beta-silicon nitride, Hf-for-Si substitution neighboring a missing N atom, charge -1, on the N site with 3 Si at 1.73 Å, atom: Hf with 4 N at 2.05 to 2.79 Å and 2 Si at 2.55 to 2.63 Å, part of the defect | r2SCAN (remark: the vacancy's electrons may be shared out unevenly) | Bader charge of Hf (ground state) 2.00 e
bare monoclinic-phase HfO2 (001) substrate, surface Hf atom (bonded to 4 O, and to 2 O of the adsorbate; 0.8 Å below the adsorbate-free surface's top heavy atom) beside intact adsorbed Mo(CO)6, coverage 0.95 per nm² | r2SCAN on r2SCAN+rVV10 geometries (remark: the surface is metastable, as it has a lower form; a bond of the surface opens; less sure, as electrons probably drifted into a level that the hole pulls down) | Bader charge of Hf (with the core hole, counting its charge) 2.72 e